Computed values

According to r2SCAN+rVV10, NaMo3Se3 (No. 176) has a volume of 20.7 Å^3/atom.
At the r2SCAN level, the (1-10) surface of CsK4BaMg8Ga8(NO)F48·2H2O (No. 1) (remark: perhaps lowered by a distortion) shows a surface formation energy of 0.56 J/m2.
According to r2SCAN+rVV10, Th2CoC2 (No. 139) has a formation energy per atom of -0.38 eV atom⁻¹.
At the r2SCAN level, In2WN4 (No. 74) shows a volume of 13.1 Å^3/atom.
At the r2SCAN level, CrGa4Ge (No. 12) shows a formation energy per atom of -0.03 eV atom⁻¹.
According to r2SCAN+rVV10, Hf3Te5 (C2/m) has a formation energy per atom of -0.94 eV atom⁻¹.
At the r2SCAN+U+rVV10 level, Fe3TeI4 (P213) (remark: the magnetic order is undecided) shows a maximum local magnetic moment of 3.57 μ_B, a saturation magnetic polarisation Js of 0.00 T and an energy of the lowest non-ferromagnetic order relative to the ferromagnetic state of -35 meV per magnetic atom.
According to r2SCAN, Mg2Fe2Se5 (C2/m) has a formation energy per atom of -0.75 eV atom⁻¹.
According to r2SCAN+rVV10, Cu5AlO3S (P-3m1) has a formation energy per atom of -1.08 eV atom⁻¹.
At the r2SCAN level, the (102) surface of ordered Mg0.5Zn0.5Se (No. 122) shows a surface formation energy of 0.48 J/m2.
According to r2SCAN, Sc2Ag3Ge3 (No. 38) has a formation energy per atom of -0.35 eV atom⁻¹.
According to r2SCAN, VFe2Ir (No. 123) has a ρ of 11.47 g/cm³, an energy above the convex hull of competing phases of 76 meV per atom, an E_coh of 5.51 eV atom⁻¹ and a DOS at EF of 0.67 per eV per atom.
At the r2SCAN level, Ca5MgFe4(CO3)12 (P-1) shows a bulk modulus B of 55 GPa.
At the r2SCAN+rVV10 level, InSiS (No. 166) shows a theoretical band gap Eg of 0.00 eV.
According to PBEsol+DMFT at 600 K with a fixed double counting, Ti4Mn6AlGe (No. 164) (double counting: fixed, bands: pbesol, kelvin: 600) has a magnetic-ion contribution to the states at the poorer edge of the DMFT gap (0 if there is no gap or a wide band sets it) of 0.00 %.
According to r2SCAN, CoPdGa2 (No. 225) has a ρ of 9.37 g/cm³, an energy above the convex hull of competing phases of 95 meV per atom, an E_coh of 3.95 eV atom⁻¹ and a DOS at EF of 0.28 per eV per atom.